amorphous TiO2 with 4.1 OH per nm², reaction O-H* + MoO2(acac)2 → O-MoO2(acac)* + Hacac (MoO2(acac)2 = bis(acetylacetonato)dioxomolybdenum), 1.46 nm² cell, gas at 10 Pa / transition-state theory on HSE06-D3(BJ)//r2SCAN+rVV10 (remark: r2SCAN+rVV10 missed its lab check on sticking probabilities; a lower path may exist; a lower, reacted state exists; one patch of a glass that a learned potential made; the saddle may be that of another motion; with estimated vibrations) / log10(net TOF / s⁻¹) at 150 °C, without competing reactions: 2.8 / log10(net TOF / s⁻¹) at 250 °C, without competing reactions: 4.0 / log10(net TOF / s⁻¹) at 350 °C, without competing reactions: 3.9 / log10(net TOF / s⁻¹) at 450 °C, without competing reactions: 3.2
bond scission of adsorbed CHCHCHCHC that gives CHCCHCHC* and H* on nickel (111) / optB88-vdW//rev-vdW-DF2 (remark: not checked against measurements) / reaction energy relative to isolated adsorbed species, without coadsorbate interactions: -0.24 eV
reaction dmap* → CH3N(CH3)CH2C(CH3)O* + H* on Si-terminated NiSi2(111), dmap: 1-dimethylamino-2-propoxide / rev-vdW-DF2 (remark: this method missed its lab check; the barrier may be too low, as DFT didn't follow the whole path) / activation barrier relative to the adsorbed reactant: 1.60 eV
substitutional Mg_Al in the a-Al$_{2}$O$_{3}$-based stack between Mo(110) electrodes, O excess 6.2 nm⁻², interface 1, 2.5 Å from the electrode's outer plane, site bound to 5 O, 8.9×10¹³ /cm² / PBEsol (remark: one site in one model) / Bader electron transfer from the defect to the electrode: -0.34 / QTAIM atomic charge of Mg: 1.71 e
Pt (Fm$\bar{3}$m), boron hopping between interstitial positions / PBEsol + harmonic transition-state theory on rescaled r2SCAN geometries and vibrations (remark: the same calculation in r2SCAN missed its lab check on diffusivities; run without spin, though r2SCAN would give the crystal moments) / log10 of the diffusion coefficient in m²/s at 100 °C: -24.2 / log10 of the diffusion coefficient in m²/s at 400 °C: -16.2 / log10 of the diffusion coefficient in m²/s at 800 °C: -12.4 / apparent activation energy of the diffusion coefficient at 400 °C: 1.34 eV / common logarithm of the diffusion frequency factor D₀ in m²/s at 400 °C: -6.1
PdLa (Cmcm) / r2SCAN (remark: not checked against measurements) / λ$_{ep}$: 0.455 / λ$_{tr}$ (∥ a): 0.458 / transport e-ph coupling strength in the b direction, λ$_{tr}$,b: 0.449 / transport EPC constant λ$_{tr}$ (c axis): 0.443 / ω$_{log}$: 8.01 meV
amorphous InGaZnO4 of low density (4.75 g/cm³), In atom (neighbours O at 2.05, 2.06, 2.07, 2.12 and 2.56 Å; nearest metal Ga at 3.07 Å; 2.69 Å from the defect) at interstitial H (charge 0; as H on metal; nearest metals Zn at 1.8 Å, Zn at 1.8 Å, In at 2.7 Å, Ga at 2.9 Å and In at 3.1 Å) / HSE06 on r2SCAN geometries (remark: a learned potential made the glass; the structure isn't a minimum in HSE06; this form is never the stable one in HSE06) / s contribution to the local spin moment in the PAW sphere: -0.002 electrons / p-projected spin density integrated over the atomic PAW sphere: -0.003 electrons / d-orbital spin population in the atom's PAW sphere: 0.000 electrons
polar o-ZrO$_{2}$ with 18.8% of the cations replaced by Tm and 4.69% of the O sites left vacant as compensation, fully relaxed Zr$_{26}$Tm$_{6}$O$_{61}$ supercell, one special quasi-random structure / r2SCAN (remark: the polar phase is strongly distorted) / average low-frequency dielectric constant at constant strain: 29.5 / static dielectric constant for E ∥ a (long axis), clamped cell: 23.9 / strain-clamped static dielectric constant ε$_{bb}$: 27.0 / static k value along the polar c axis at fixed strain: 37.5
clean (100)-oriented TiN surface, surface N atom (bonded to 5 Ti, and to Si of the adsorbate; 0.3 Å above the adsorbate-free surface's top heavy atom) beside intact adsorbed SiCl4, areal coverage of 0.86 per square nanometer / r2SCAN ΔSCF on r2SCAN+rVV10 geometries (remark: its lab check passed, but had no case like this; at best metastable, as a reacted form is lower) / N 1s core-level binding energy (CLBE, Fermi-level reference, aligned to one measured peak): 397.65 eV / N 1s BE shift from the substrate signal: 0.44 eV / N 1s CLS in the initial-state approximation, relative to the substrate peak: 0.10 eV / N 1s final-state shift vs. the substrate line: 0.34 eV
HCl adsorbate on the Al/Ir-terminated IrAl(110) facet / rev-vdW-DF2 / chlorine–hydrogen bond length in the adsorbate: 1.34 Å
gaseous Rh(EtCp)(CO)2, 10 Pa mixed with 100 Pa of N$_{2}$ / unimolecular rate theory on ωB97M-V//PBE0-D3(BJ) (remark: this method missed its lab check on main-group rates; a ground state's spin is unsure) / upper bound on the total one-step unimolecular decomposition rate constant, as log10(k/s⁻¹), at 100 °C: -10.8 / upper bound on the total one-step unimolecular decomposition rate constant, as log10(k/s⁻¹), at 200 °C: -4.7 / upper bound on the total one-step unimolecular decomposition rate constant, as log10(k/s⁻¹), at 300 °C: -0.7 / upper bound on the total one-step unimolecular decomposition rate constant, as log10(k/s⁻¹), at 400 °C: 2.1 / temperature at which the upper bound on the total single-step unimolecular decomposition rate constant reaches 0.01 s⁻¹: 260 °C
perovskite phase of CaHfO$_{3}$, coherently strained (001) film, biaxial ε$_{∥}$ = -2%, P21/m symmetry, referred to pseudocubic axes with b ≥ a / r2SCAN+rVV10 (remark: this method missed its lab check; r2SCAN+rVV10 missed a lab check of how strain shifts anatase's soft mode) / soft-mode frequency ω$_{s}$ in the a direction: 204 cm⁻¹ / b-axis soft-mode frequency: 134 cm⁻¹ / soft phonon frequency for polarization along c: 115 cm⁻¹ / a-axis soft-mode contribution normalized to the a-axis ionic dielectric constant: 0.11 / relative weight of the soft mode in the phonon part of the permittivity (E ∥ b): 0.31 / relative contribution of the soft mode to the lattice dielectric constant along c: 0.14
Si–F bond-breaking reaction of Si(SiH$_{3}$)$_{3}$–F, a cluster model for Si following halogen-based etching, with OH⁻(aq), plus 4 explicit H2O, etchant conc. 1 M, proceeding associatively / LC-ωPBE-D3(BJ)/SMD//B3LYP-D4 (remark: this method missed its lab check) / ΔG‡(25 °C, largest rise from reactants or any earlier minimum): 16.0 kJ/mol / log10 of the pseudo-first-order Eyring rate constant per bond in s⁻¹ at 25 °C and 1 mol/L etchant: 10.0
PdBaGe$_{3}$ (I4mm), DFT-r2SCAN optimised crystal structure / LAK / (ρ₀λ)_a, constant mean free path: 14.2 ×10⁻¹⁶ Ω m² / resistivity–mean free path product for transport along c, constant-λ approximation: 22.0 ×10⁻¹⁶ Ω m² / ρλ product (constant mean free path, from the direction-averaged conductivity): 16.1 ×10⁻¹⁶ Ω m²
adsorbate-free Ir (111) facet, C atom (bonded to 3 H and N; one of 8 alike) of intact adsorbed Ti(NMe2)4, areal coverage of 0.98 per square nanometer / r2SCAN on r2SCAN+rVV10 geometries / Q$_{Bader}$ of C (ground state): 0.28 e / Bader charge on core-ionised C, counting the hole's positive charge: -0.81 e / screening electrons gained by the adsorbate with the core hole (Bader count, which overstates charge transfer): 0.58 / difference between the highest and lowest initial-state C 1s shifts of like atoms: 0.20 eV
gaseous ZnMe(OPh), name: methyl(phenoxo)zinc / binary-encounter-Bethe (BEB) theory on Hartree-Fock orbitals with an ωB97M-V threshold (remark: not checked against measurements) / total electron ionization cross section at 50 eV: 17.9 Å² / total electron ionization cross section at 70 eV: 19.2 Å² / total electron ionization cross section at 100 eV: 19.0 Å² / total electron ionization cross section at 200 eV: 15.6 Å² / total electron ionization cross section at 500 eV: 9.54 Å² / total electron ionization cross section at 1000 eV: 5.93 Å²
a-Si$_{3}$N$_{4}$ with an areal density of 4.3 per nm² for NH$_{2}$ and 4.3 per nm² for NH, reaction N-H* + Hf(MeCp)2Me(OMe) → N-Hf(MeCp)2Me* + MeOH (Hf(MeCp)2Me(OMe) = methoxo(methyl)bis(methylcyclopentadienyl)hafnium) at a full inhibitor layer of acetylacetone (enol) (bound by Hacac + NH2* → C5H7O2* + NH3; 3.4 per nm²), less one molecule per cell,, 1.16 nm² supercell / HSE06-D3(BJ)//r2SCAN+rVV10 (remark: not checked against measurements; a spectator ligand has slipped on or left its metal; its edge-sharing tetrahedra may be unusually reactive; one patch of a glass that a learned potential made; the slab has a lower form) / ΔE, separated reactants → adsorbed products: 2.39 eV
gaseous AlHI, name: hydridoiodoaluminium / ωB97M-V//ωB97X-D3(BJ) (remark: not checked against measurements) / ionization energy without geometry relaxation: 7.86 eV / vertical EA: 1.37 eV / adiabatic electron affinity (AEA): 1.95 eV / vertical photodetachment energy of the anion: 2.28 eV
surface reaction RhCl(PF3)2(ads) + AlH2(ads) → Rh(PF3)2(ads) + AlH2Cl(ads) on Al/Rh-terminated RhAl(110) / optB88-vdW//rev-vdW-DF2 (remark: the same calculation in rev-vdW-DF2 missed its lab check; the barrier may be far too high, as the path may not begin at the reactant's lowest pose; no saddle was found on the path) / barrier along the proposed path, relative to the separately adsorbed reactants: 0.59 eV
CaAl$_{2}$ (Fd$\bar{3}$m), $\mathrm{Al_{Ca}}$ defect / r2SCAN / relaxation volume in a 96-site supercell: -9.8 Å3 / Q$_{Bader}$(Al), antisite: -0.03 e
gas-phase reaction In(NMe2)2(OiPr) → In(NMe2)(OiPr) + NMe2 / r2SCAN-D4//PBE0-D3(BJ) (remark: not checked against measurements) / bond dissociation enthalpy (BDE) at 298 K: 178.8 kJ/mol
otherwise bare Si$_{0.5}$Ge$_{0.5}$(001)-2×1 surface, biaxially strained by −2.0% to match the in-plane lattice of Si, reaction SiH2* → SiH* + H* (decomposition of an adsorbed fragment; the group's H moves to a surface Ge atom that is bonded to its site) bridging neighbouring atoms of two dimers in one row (Si and Si), 2.36 nm² surface cell / rev-vdW-DF2//r2SCAN+rVV10 (remark: not checked against measurements; one random arrangement of the alloy; the reference surface relaxed to a lower form) / reaction energy: 0.53 eV / reaction energy for forming the product at the most favorable site found: 0.04 eV
hydroxylated monoclinic ZrO$_{2}$($\bar{1}$11) with 4.5 bridging OH nm⁻², reaction Hf(OtBu)4 → Hf(OtBu)3* + OtBu* (Hf(OtBu)4 = tetrakis(tert-butoxo)hafnium), 1.33 nm² supercell / ωB97M-V//r2SCAN+rVV10 (remark: r2SCAN+rVV10 missed its lab check on barriers; a lower path may exist; crowded by its periodic images; includes a rearrangement of the surface; the saddle may be that of another motion) / activation barrier from the adsorbed state: 1.05 eV
ferroelectric o-phase (Pca21) Hf$_{0.5}$Zr$_{0.5}$O$_{2}$ (001) layer between two grounded Zr-terminated ZrB$_{2}$ (0001) contacts, 8 cation planes in the ordered alloy film, lattice mismatch taken up by straining the AlB$_{2}$-type ZrB$_{2}$, sharp-interface monodomain model, polarization relative to the cubic fluorite parent / LDA on r2SCAN+rVV10 geometries (remark: not checked against measurements; the film became distorted at an interface) / out-of-plane E-field in the film (negative if depolarizing): -1.8 MV/cm